First-principles data

Re on W's site beside O on Se's site in free-standing monolayer 2H-WSe2 | r2SCAN+rVV10 + spin-orbit coupling (remark: such values missed their lab check) | transition level above valence band (+1/0): 0.64 eV | transition level below conduction band (+1/0): 0.78 eV | transition level relative to the vacuum level (+1/0): -4.45 eV | transition level above valence band (0/-1): 1.50 eV | transition level below conduction band (0/-1): -0.09 eV | transition level relative to the vacuum level (0/-1): -3.58 eV
zinc-blende SiC, $\mathrm{W_{C}}$ | DD-RSH-CAM (remark: spin-orbit coupling matters here, and is left out; less sure for a partly filled d or f shell; a charge may not be stable) | transition level above valence band (+4/+2): 0.04 eV | transition level below conduction band (+4/+2): 2.40 eV
InGaZnO4 in P2/m, vacancy of O next to interstitial H, with its cations ordered, on the O site with 1 Ga + 3 In neighbours at a mean 2.15 Å, net spin 0 μB at charge +3 and 1 μB at charge +2, in a metastable form at charge +2 | HSE06 (remark: one charge is never the lowest (negative U); the pair isn't bound at some charges; an unsure charge correction) | transition level above valence band (+3/+2): 2.62 eV | transition level below conduction band (+3/+2): 0.40 eV
monoclinic HfO2 in P21/c, N on O's site next to interstitial Cu, in its lowest form at each charge | r2SCAN (remark: not checked against measurements) | transition level above valence band (+2/+1): 1.18 eV | pressure coefficient of the transition level's height above the valence band (+2/+1): 3 meV/GPa | pressure coefficient of the transition level's depth below the conduction band (+2/+1): 3 meV/GPa